DFT results

formula  space group  system  theory  remark  result
LaCoSb2(101) surface  P4/nmm, no. 129  11.9 Å thin film  DFT-PBEsol  -  workfunction 4.2 eV
HgZnS2  Pna21  (010) surface, 4.0 Å film  DFT (LDA)  doubtful: it includes the strain energy of another functional's geometry  γ_surf 0.4 J/m²